According to r²SCAN+rVV10 with HSE06 band edges, a zirconium dihydride (112)/ruthenium monosilicide (100) Schottky contact (remark: this method failed a lab check: a barrier's change between two metals on one substrate) has an electron barrier of 0.43 eV and a hole barrier of 0.27 eV. According to a dielectric-dependent hybrid with spin–orbit coupling, β-Al0.25In0.25Ga1.5O3/β-Al1.5In0.25Ga0.25O3 on β-Ga2O3(001) has an electron barrier from the first layer into the second of 0.859 eV, a calculated first layer's gap of 5.036 eV and a calculated second layer's gap of 6.210 eV. At the r²SCAN level, amorphous Be0.7Zr0.3O1.3 on GaN (remark: a learned potential made the glass) shows an insulator density of 3.835 g/cm³ and an insulator's optical permittivity of 3.522. According to r²SCAN+rVV10, the tantalum(110)/magnesium oxide (110) interface has a spacing of 2.16 Å. At the r²SCAN with HSE06 band edges level, Bi$_{3}$Tc on an a-Al$_{2}$O$_{3}$ substrate (remark: a learned potential made the glass; doubtful) shows a hole barrier of 4.095 eV. At the r²SCAN+rVV10 with HSE06 band edges level, Fm-3m NdSe(100) on Pnma LaYO3(001) (remark: this method failed a lab check: a barrier's change between two metals on one substrate; 4f levels left out) shows an electron barrier of 2.80 eV and a hole barrier of 3.56 eV. At the r²SCAN+rVV10 level, the nickel(001)/zinc fluoride (100) interface (remark: this method failed a lab check: a work of adhesion's change between two substrates) shows a work of separation of 1.14 J/m², a work of adhesion (at most twice the metal's surface energy) of 1.14 J/m² and a contact angle of 127 degrees. According to r²SCAN+rVV10, Pm-3m YPd3(100) on P213 RuSi(100) has a shortest distance across of 2.31 Å and an interface dipole of 0.08 eV. According to r²SCAN, a 4H-SiC channel with an a-Ti$_{0.6}$Be$_{0.4}$O$_{1.16}$N$_{0.29}$ dielectric (remark: a learned potential made the glass) has an insulator density of 3.389 g/cm³ and an insulator's optical permittivity of 5.119. According to a dielectric-dependent hybrid with spin–orbit coupling, the lanthanum aluminate–BiGaO$_{3}$ heterointerface on BiGaO$_{3}$(001) has a hole barrier from the first layer into the second of -0.918 eV, a calculated first layer's gap of 5.406 eV and a calculated second layer's gap of 3.294 eV. At the r²SCAN+rVV10 with HSE06 band edges level, a HoMg(110)/Ag$_{2}$BaGeS$_{4}$(110) Schottky contact (remark: this method failed a lab check: a barrier's change between two metals on one substrate; 4f levels left out) shows an electron barrier of 0.37 eV and a hole barrier of 1.26 eV. At the r²SCAN level, crystalline Hf$_{3}$Nb on an a-Al$_{2}$O$_{3}$ substrate, interfacial oxygen 7 nm⁻² (remark: a learned potential made the glass) shows a work function of the parted electrode of 3.889 eV and a unrelaxed work of separation of 2.232 J/m². According to r²SCAN+rVV10 with HSE06 band edges, the thallium(0001)/yttrium disilicate (111) interface has an electron barrier of 2.20 eV. At the r²SCAN+rVV10 with HSE06 band edges level, Fm-3m BaSe(100) on P-3m1 CaZn2P2(0001) shows a valence offset (film less substrate) of -1.44 eV and a conduction offset (film less substrate) of -0.26 eV. According to r²SCAN+rVV10 with HSE06 band edges, P6222 TaGe2(0001) on R-3m KLaS2(0001) (remark: this method failed a lab check: a barrier's change between two metals on one substrate) has an electron barrier of 3.07 eV and a hole barrier of 0.37 eV. According to r²SCAN, a VPt$_{2}$/β-Ga$_{2}$O$_{3}$(001) Schottky contact has an interface energy of 1.57 J/m². According to r²SCAN, NbRh on AlGaN2(000-1) has an interface energy of 0.59 J/m². At the r²SCAN+rVV10 level, monolayer HfSe2 on Au(110) shows a unrelaxed work of separation of 0.720 J/m², a spacing of 2.507 Å, a work function of the contact of 5.019 eV and a change of vacuum level on adding the sheet of -0.129 eV. At the r²SCAN+rVV10 level, P63/mmc C(0001) on P213 RuSi(110) (remark: this method failed a lab check: work of separation) shows a work of separation of 0.38 J/m². At the r²SCAN+rVV10 level, the iridium(111)/Pt-terminated PtCoO$_{2}$(0001) interface shows a work of separation of 5.60 J/m², a work of adhesion (at most twice the metal's surface energy) of 5.60 J/m² and a spacing of 2.32 Å. At the r²SCAN+rVV10 with HSE06 band edges level, cubic germanium telluride (100)/ScPdSb(100) shows a valence offset (film less substrate) of -0.08 eV and a conduction offset (film less substrate) of -0.20 eV. At the r²SCAN+rVV10 level, a film of barium triselenide (001) on calcium oxide (100) shows a work of separation of 0.32 J/m², a shortest distance across of 3.07 Å and an interface dipole of 0.62 eV. According to HSE06, magnesium germanium arsenide (110)/cadmium silicon arsenide (110), fit 2 (remark: this method missed its lab check) has a valence offset (film less substrate) of -0.05 eV and a conduction offset (film less substrate) of 0.02 eV. At the r²SCAN+rVV10 with HSE06 band edges level, the 2D heterostructure molybdenum disulfide/molybdenum ditelluride shows an electron barrier from the lower sheet into the upper of -0.390 eV.